Calculated properties

[ωB97X-D3(BJ)] product complex of the gas-phase ligand exchange Ir(hfac)(CO)2 + BH3 → IrH(CO)2 + BH2OC(CF3)(CHC(CF3)(O)), singlet; hfac: hexafluoroacetylacetonate: entropy minus the summed entropies of the isolated reactants, all at 1 bar and 298 K = -177.0 J/(mol K), Hirshfeld charge of the first reactant fragment = 0.14 e
[ωB97X-D3(BJ)] gas-phase TaCl5 + In(CH3)3 ligand-exchange product complex before dissociation into Ta(CH3)Cl4 and In(CH3)2Cl, singlet: entropy minus the summed entropies of the isolated reactants, all at 1 bar and 298 K = -164.9 J/(mol K), d(Cl–In) of the additional bond between the reactants = 2.59 Å, Mayer bond order of the additional Cl–In bond between the two reactants = 0.39, Hirshfeld charge of the first reactant fragment = -0.14 e
[ωB97X-D3(BJ) (ωB97X-V for some structures)] gas-phase WHCl4 + AlH3 ligand-exchange product complex before dissociation into WH2Cl3 and AlH2Cl, doublet: entropy minus the summed entropies of the isolated reactants, all at 1 bar and 298 K = -147.5 J/(mol K)
[ωB97X-D3(BJ)] reactant complex of the gas-phase reaction MoH2Cp2 + HOSiH2OSiH2OH → MoH(OSiH2OSiH2OH)Cp2 + H2, singlet; path: direct proton transfer from the second OH; second reactant: a molecular model of a pair of neighbouring silanols; surface modeled: silica: entropy minus the summed entropies of the isolated reactants, all at 1 bar and 298 K = -185.4 J/(mol K), Hirshfeld charge of the first reactant fragment = 0.20 e
[ωB97X-D3(BJ)] gas-phase adduct of IrCl(CO)2 with CH3CH2I preceding oxidative addition to form Ir(C2H5)ClI(CO)2, singlet: entropy minus the summed entropies of the isolated reactants, all at 1 bar and 298 K = -167.3 J/(mol K), Hirshfeld charge of the first reactant fragment = -0.30 e
[ωB97X-D3(BJ)] intermediate of the gas-phase ligand exchange Ir(cod)Cp + AlH3 → IrH(cod) + AlH2Cp, singlet, with both the old and the new bonds; cod: 1,5-cyclooctadiene: entropy minus the summed entropies of the isolated reactants, all at 1 bar and 298 K = -168.8 J/(mol K), d(Ir–Al) of the additional bond between the reactants = 2.42 Å, Mayer bond order of the additional Ir–Al bond between the two reactants = 0.59, d(Ir–H) of the additional bond between the reactants = 1.75 Å, Mayer bond order of the additional Ir–H bond between the two reactants = 0.45, Hirshfeld charge of the first reactant fragment = -0.13 e
[ωB97X-D3(BJ)] the reactant complex of the gas-phase abstraction Mo((CH3)3CN)2Cl2 + H → Mo(CH3C(CH2)(CH3)N)((CH3)3CN)Cl2 + H2, doublet: entropy minus the summed entropies of the isolated reactants, all at 1 bar and 298 K = -65.5 J/(mol K), Hirshfeld charge of the first reactant fragment = -0.03 e, integrated spin density on the atoms of reactant 1 = 0.07
[ωB97X-D3(BJ)] reactant complex of the gas-phase ligand exchange Zr(N(CH3)2)4 + Al(CH3)3 → Zr(N(CH3)2)3(CH3) + Al(N(CH3)2)(CH3)2, singlet: entropy minus the summed entropies of the isolated reactants, all at 1 bar and 298 K = -233.3 J/(mol K), d(Zr–Al) of the additional bond between the reactants = 2.85 Å, Mayer bond order of the additional Zr–Al bond between the two reactants = 0.13, d(Zr–C) of the additional bond between the reactants = 2.87 Å, Mayer bond order of the additional Zr–C bond between the two reactants = 0.20, Hirshfeld charge of the first reactant fragment = 0.10 e
[ωB97X-D3(BJ) (ωB97X-V for some structures)] reactant complex of the gas-phase ligand exchange Mo(N(CH3)2)4 + AlCl3 → Mo(N(CH3)2)3Cl + Al(N(CH3)2)Cl2, singlet (remark: spin-contaminated): entropy minus the summed entropies of the isolated reactants, all at 1 bar and 298 K = -184.5 J/(mol K)
[ωB97X-D3(BJ)] gas-phase Hf(CH3O)4 + Zn(C2H5)2 ligand-exchange product complex before dissociation into Hf(C2H5)(CH3O)3 and Zn(C2H5)(CH3O), singlet: entropy minus the summed entropies of the isolated reactants, all at 1 bar and 298 K = -185.5 J/(mol K), d(O–Zn) of the additional bond between the reactants = 1.98 Å, Mayer bond order of the additional O–Zn bond between the two reactants = 0.37, Hirshfeld charge of the first reactant fragment = -0.08 e
[ωB97X-D3(BJ)] the reactant complex of the gas-phase abstraction Zn(CH3)2 + NH2 → Zn(CH2)(CH3) + NH3, doublet: entropy minus the summed entropies of the isolated reactants, all at 1 bar and 298 K = -96.0 J/(mol K), d(Zn–N) of the additional bond between the reactants = 1.83 Å, Mayer bond order of the additional Zn–N bond between the two reactants = 0.98, Hirshfeld charge of the first reactant fragment = 0.30 e, integrated spin density on the atoms of reactant 1 = 0.98
[ωB97X-D3(BJ)] gas-phase Si(CH3)2(OCH3)2 + Al(CH3)3 ligand-exchange product complex before dissociation into Si(CH3)3(OCH3) and Al(CH3O)(CH3)2, singlet: entropy minus the summed entropies of the isolated reactants, all at 1 bar and 298 K = -186.2 J/(mol K), d(O–Al) of the additional bond between the reactants = 1.96 Å, Mayer bond order of the additional O–Al bond between the two reactants = 0.45, Hirshfeld charge of the first reactant fragment = 0.07 e
[ωB97X-D3(BJ)] reactant complex of the gas-phase reaction Hf(CH3O)(MeCp)2(CH3) + B(OH)(OSiH3)2 → Hf(OB(OSiH3)2)(CH3O)(MeCp)2 + CH4, singlet; second reactant: a molecular model of boron's hydroxyl; surface modeled: silica: entropy minus the summed entropies of the isolated reactants, all at 1 bar and 298 K = -238.8 J/(mol K), d(O–B) of the additional bond between the reactants = 1.50 Å, Mayer bond order of the additional O–B bond between the two reactants = 0.78, Hirshfeld charge of the first reactant fragment = 0.24 e
[ωB97X-D3(BJ)] reactant complex of the protolysis reaction MoO2Br2 + CH3C(O)OH → MoO2(CH3C(O)O)Br + HBr in the gas phase, singlet: entropy minus the summed entropies of the isolated reactants, all at 1 bar and 298 K = -158.0 J/(mol K), Hirshfeld charge of the first reactant fragment = -0.13 e
[ωB97X-D3(BJ)] the reactant complex of the gas-phase protolysis Ru(OH)Cl3 + H2O → Ru(OH)2Cl2 + HCl, singlet: entropy minus the summed entropies of the isolated reactants, all at 1 bar and 298 K = -153.9 J/(mol K), Hirshfeld charge of the first reactant fragment = -0.18 e
[ωB97X-D3(BJ)] post-reactive complex in the gas-phase abstraction reaction of TiBr4 with GeH3 to give TiBr3 and GeH3Br, doublet: entropy minus the summed entropies of the isolated reactants, all at 1 bar and 298 K = -125.4 J/(mol K), Hirshfeld charge of the first reactant fragment = -0.27 e, integrated spin density on the atoms of reactant 1 = 0.99
[ωB97X-D3(BJ)] post-reactive complex in the gas-phase abstraction reaction of RuF5 with CH3 to give RuF4 and CH3F, quintet: entropy minus the summed entropies of the isolated reactants, all at 1 bar and 298 K = -113.2 J/(mol K), Hirshfeld charge of the first reactant fragment = -0.23 e, integrated spin density on the atoms of reactant 1 = 3.99
[ωB97X-D3(BJ)] reactant complex of the gas-phase protolysis Ru(Me-amd)2(CO)2 + CH3CH(CH3)OH → Ru(CH3CH(CH3)O)(Me-amd)(CO)2 + HMe-amd, singlet; HMe-amd: N,N'-dimethylacetamidine, Me-amd: N,N'-dimethylacetamidinate: entropy minus the summed entropies of the isolated reactants, all at 1 bar and 298 K = -186.8 J/(mol K), Hirshfeld charge of the first reactant fragment = 0.03 e
[ωB97X-D3(BJ)] pre-reaction complex of the gas-phase ligand exchange GaH2(CH3) + AlH3 → GaH3 + AlH2(CH3), singlet: entropy minus the summed entropies of the isolated reactants, all at 1 bar and 298 K = -150.0 J/(mol K), d(Ga–Al) of the additional bond between the reactants = 2.58 Å, Mayer bond order of the additional Ga–Al bond between the two reactants = 0.36, d(H–Al) of the additional bond between the reactants = 1.73 Å, Mayer bond order of the additional H–Al bond between the two reactants = 0.50, Hirshfeld charge of the first reactant fragment = 0.04 e
[ωB97X-D3(BJ)] gas-phase InCl3 + SiF4 ligand-exchange product complex before dissociation into InCl2F and SiClF3, singlet: entropy minus the summed entropies of the isolated reactants, all at 1 bar and 298 K = -126.5 J/(mol K), d(In–F) of the additional bond between the reactants = 2.41 Å, Mayer bond order of the additional In–F bond between the two reactants = 0.12, Hirshfeld charge of the first reactant fragment = 0.20 e
[ωB97X-D3(BJ)] reactant complex of the gas-phase ligand exchange YCp3 + AlH3 → YHCp2 + AlH2Cp, singlet: entropy minus the summed entropies of the isolated reactants, all at 1 bar and 298 K = -136.2 J/(mol K), Hirshfeld charge of the first reactant fragment = 0.30 e
[ωB97X-D3(BJ)] an intermediate of the gas-phase ligand exchange IrCl3 + SiH2Cl2 → IrHCl2 + SiHCl3, triplet, whose only reacting bonds are the old Ir-Cl and the new Ir-H: entropy minus the summed entropies of the isolated reactants, all at 1 bar and 298 K = -167.3 J/(mol K), d(Ir–Si) of the additional bond between the reactants = 2.40 Å, Mayer bond order of the additional Ir–Si bond between the two reactants = 0.72, Hirshfeld charge of the first reactant fragment = -0.06 e, integrated spin density on the atoms of reactant 1 = 2.02
[ωB97X-D3(BJ)] reactant complex of the gas-phase protolysis Nb((CH3)3CN)(N(CH3)2)3 + (CH3)3CNH2 → Nb((CH3)3CNH)((CH3)3CN)(N(CH3)2)2 + HN(CH3)2, singlet: entropy minus the summed entropies of the isolated reactants, all at 1 bar and 298 K = -189.0 J/(mol K), Hirshfeld charge of the first reactant fragment = -0.19 e
[ωB97X-D3(BJ)] gas-phase GaF3 + SiCl4 ligand-exchange product complex before dissociation into GaClF2 and SiCl3F, singlet: entropy minus the summed entropies of the isolated reactants, all at 1 bar and 298 K = -130.3 J/(mol K), Hirshfeld charge of the first reactant fragment = -0.12 e
[ωB97X-D3(BJ)] reactant-side complex along the gas-phase abstraction path from IrCl(CO)3 + SiCl3 to Ir(CO)3 + SiCl4, doublet: entropy minus the summed entropies of the isolated reactants, all at 1 bar and 298 K = -180.8 J/(mol K), d(Ir–Si) of the additional bond between the reactants = 2.36 Å, Mayer bond order of the additional Ir–Si bond between the two reactants = 0.73, Hirshfeld charge of the first reactant fragment = 0.12 e, integrated spin density on the atoms of reactant 1 = 0.81
[ωB97X-D3(BJ)] the reactant complex of the gas-phase oxidative addition Rh(Me-amd)(CO)2 + HF → RhH(Me-amd)F(CO)2, singlet; Me-amd: N,N'-dimethylacetamidinate: entropy minus the summed entropies of the isolated reactants, all at 1 bar and 298 K = -125.7 J/(mol K), Hirshfeld charge of the first reactant fragment = 0.16 e
[ωB97X-D3(BJ)] pre-reaction complex of the gas-phase ligand exchange HfHI3 + AlH3 → HfH2I2 + AlH2I, singlet: entropy minus the summed entropies of the isolated reactants, all at 1 bar and 298 K = -163.1 J/(mol K), d(Hf–Al) of the additional bond between the reactants = 2.62 Å, Mayer bond order of the additional Hf–Al bond between the two reactants = 0.60, d(Hf–H) of the additional bond between the reactants = 2.08 Å, Mayer bond order of the additional Hf–H bond between the two reactants = 0.37, d(H–Al) of the additional bond between the reactants = 1.67 Å
[ωB97X-D3(BJ)] encounter complex of VCl4 and HN(CH3)2 in the gas-phase protolysis yielding V(N(CH3)2)Cl3 and HCl, doublet: entropy minus the summed entropies of the isolated reactants, all at 1 bar and 298 K = -170.0 J/(mol K), Hirshfeld charge of the first reactant fragment = -0.23 e, integrated spin density on the atoms of reactant 1 = 0.99
[ωB97X-D3(BJ)] reactant complex of the gas-phase ligand exchange Ru(EtCp)(dmpd) + AlCl3 → Ru(dmpd)Cl + Al(EtCp)Cl2, singlet; dmpd: 2,4-dimethylpentadienyl: entropy minus the summed entropies of the isolated reactants, all at 1 bar and 298 K = -190.1 J/(mol K), d(Ru–Al) of the additional bond between the reactants = 2.60 Å, Mayer bond order of the additional Ru–Al bond between the two reactants = 0.35, r(C-Al) for the shorter additional inter-reactant bond = 2.64 Å, C-Al Mayer bond index for the shorter of the additional bonds between the reactant fragments = 0.14, d(C–Al) of the longer extra bond linking the two reactants = 2.65 Å
[ωB97X-D3(BJ)] the product complex of the gas-phase ligand exchange MoO2(acac)2 + AlCl3 → MoO2(acac)Cl + Al(acac)Cl2, singlet; acac: acetylacetonate: entropy minus the summed entropies of the isolated reactants, all at 1 bar and 298 K = -187.6 J/(mol K), d(Mo–Cl) of the additional bond between the reactants = 2.79 Å, Mayer bond order of the additional Mo–Cl bond between the two reactants = 0.42, d(O–Al) of the additional bond between the reactants = 1.93 Å, Mayer bond order of the additional O–Al bond between the two reactants = 0.55, Hirshfeld charge of the first reactant fragment = 0.28 e
[ωB97X-D3(BJ)] reactant complex of the gas-phase abstraction Ru(dmbd)(CO)3 + F → Ru(CH3C(CH2)C(CH2)CH2)(CO)3 + HF, doublet; dmbd: 2,3-dimethylbutadiene: entropy minus the summed entropies of the isolated reactants, all at 1 bar and 298 K = -110.7 J/(mol K), d(Ru–F) of the additional bond between the reactants = 2.07 Å, Mayer bond order of the additional Ru–F bond between the two reactants = 0.56, Hirshfeld charge of the first reactant fragment = 0.39 e, integrated spin density on the atoms of reactant 1 = 0.96
[ωB97X-D3(BJ)] reactant complex of the gas-phase oxidative addition NbCp(CO)3 + H2O → NbHCp(OH)(CO)3, singlet: entropy minus the summed entropies of the isolated reactants, all at 1 bar and 298 K = -140.8 J/(mol K), Hirshfeld charge of the first reactant fragment = -0.20 e